Within r2SCAN+rVV10, a free-standing (001) film of 6 cation layers cut from polar orthorhombic (Pca21) HfO2 (polar axis c, 1×2 cell, with 2 × (OH⁻ added on the positive face and H⁺ added on the negative face) per 52 Å² cell) (remark: not checked against measurements) is found to have a cation-plane spacing d(1–2), numbered inwards from the face at the positive end of the polarisation of 2.407 Å, a cation-plane spacing d(2–3), numbered inwards from the face at the positive end of the polarisation of 2.511 Å, a cation-plane spacing d(3–4), numbered inwards from the face at the positive end of the polarisation of 2.504 Å, a cation-plane spacing d(4–5), numbered inwards from the face at the positive end of the polarisation of 2.533 Å and a cation-plane spacing d(5–6), numbered inwards from the face at the positive end of the polarisation of 2.547 Å.
a free-standing (110) slab of tetragonal (P42/nmc) Hf0.5Zr0.5O2 with 8 cation layers (indexed on a 3.6 × 3.6 × 5.2 Å cell, Hf and Zr in alternate planes, in-plane lattice relaxed, with areas as cut, bare) was studied in r2SCAN+rVV10 (remark: not checked against measurements), where its mean interplanar spacing of cation planes 1 and 2 over both film surfaces, indexed from each surface inwards equals 2.639 Å, its mean interplanar spacing of cation planes 2 and 3 over both film surfaces, indexed from each surface inwards equals 2.581 Å, its mean interplanar spacing of cation planes 3 and 4 over both film surfaces, indexed from each surface inwards equals 2.559 Å and its mean interplanar spacing of cation planes 4 and 5 over both film surfaces, indexed from each surface inwards equals 2.554 Å.
a free-standing (001) slab of monoclinic (P21/c) ZrO2 with 6 cation layers (p(2×1) cell, clean slab) was studied in r2SCAN+rVV10 (remark: not checked against measurements), where its mean interplanar spacing of cation planes 1 and 2 over both film surfaces, indexed from each surface inwards equals 2.575 Å, its mean interplanar spacing of cation planes 2 and 3 over both film surfaces, indexed from each surface inwards equals 2.649 Å and its mean interplanar spacing of cation planes 3 and 4 over both film surfaces, indexed from each surface inwards equals 2.648 Å.